LDA gives Al2C4Mo3V3 [P3m1, trigonal] a DOS near E_F (about ±0.4 eV) of 0.654 states/eV per atom.
r²SCAN predicts that ordered SrGa1.5Al0.5 [P-6m2, hexagonal] has an electrical resistivity at 300 K of 31 uOhm cm.
GAM gives IrRh3 [Pm-3m, cubic] (-3% uniaxial deformation along [001]) a volume per atom of 14 A^3/atom.
revTPSS gives AgAlSe2 [P3m1, trigonal] (-0.75% uniaxial deformation along [1-100]) a calculated E_g (direct) of 1.168 eV. When unstrained AgAlSe2 (chalcopyrite, I-42d) is measured, the band gap is 2.55 eV.
MACE-MPA-0 (machine-learned potential) predicts that AuIn2LuO6 [P-1, triclinic] has a lowest zone-center optical phonon frequency (negative if imaginary) of 57.73 cm^-1.
MACE-MPA-0 (machine-learned potential) gives Co2GeZn2 [P-3m1, trigonal] (-1.6% uniaxial deformation along [11-20]) (remark: without LO-TO splitting) a maximum zone-center phonon frequency (no LO-TO splitting) of 271 cm^-1.
GGA-PBEsol predicts that Ga2Se5 [I4/m] has a bulk modulus of 25 GPa.
r²SCAN+D3(BJ) predicts that ordered ZrS0.5Se0.5Te [P3m1, trigonal] (+1% uniaxial deformation along [11-20]) has a lowest zone-center optical phonon frequency (negative if imaginary) of 23.60 cm^-1.
GGA-PBEsol gives AsNbP2Ta2 [Amm2, orthorhombic] (remark: without LO-TO splitting) a maximum zone-center phonon frequency (no LO-TO splitting) of 375 cm^-1.
r²SCAN gives As2In3S [P-3m1, trigonal] an elastic modulus C33 of 121.4 GPa, an elastic modulus C44 of 37.27 GPa, a Poisson's ratio ν_H in the Hill approximation of 0.276, a v_L (polycrystal) of 4.352 km/s, a v_t (polycrystal) of 2.420 km/s and an elastic-constant Debye temperature T_D of 283.9 K.
PET-OMat-S (machine-learned potential) predicts that SrRuO3 [I4/mcm] (-1% biaxial strain in the (110) plane) has a lowest zone-center optical phonon frequency (negative if imaginary) of -89.25 cm^-1.
AM05 gives CdLa3O [Pm-3m, cubic] (remark: without LO-TO splitting) a maximum zone-center phonon frequency (no LO-TO splitting) of 355 cm^-1.
r²SCAN+rVV10 predicts that CGe2Si2Ta [Imm2, orthorhombic] has a DOS near E_F (about ±0.2 eV) of 0.314 states/eV per atom.
GGA-PBEsol predicts that Mo3WO12 [Cm] (+2.4% biaxial strain in the (001) plane, other dimensions held) has a lowest zone-center optical phonon frequency (negative if imaginary) of 79.36 cm^-1, an ε_∞ (isotropic average) of 5.383 and an isotropically averaged refractive index n(λ → ∞) of 2.320.
SG4 predicts that Pd7Sr [Fm-3m, cubic] has a bulk modulus of 148 GPa.
GGA-PBEsol predicts that NTaW [P31m, trigonal] (with the lattice vectors of TaNbN) has an electrical resistivity at 300 K of 66 uOhm cm.